r2SCAN molecular dynamics predicts that the recoil ejection of TiF from the surface of initially bare TiN(100), then modified (added F: 8.4 per nm²) (kick along the outward normal to the group TiF as a whole, which has 5 Ti-N bonds to the surface and whose Ti lies 1.77 Å below the highest atom, 0.71 nm² cell at 0 K, one trajectory after a recoil of 10.97 eV) has a peak force opposing TiF ejection of 3.95 eV/Å, an outward normal displacement Δz of TiF at the force maximum of 1.39 Å, an ejection angle from the surface normal as the TiF clears the surface of 32 degrees, a parallel kinetic energy E_∥ of TiF on clearing the surface of 0.46 eV, a KE_rot + KE_vib of TiF as it clears the surface of 0.03 eV and a total kinetic energy of the slab atoms at the moment the TiF comes clear of 1.27 eV.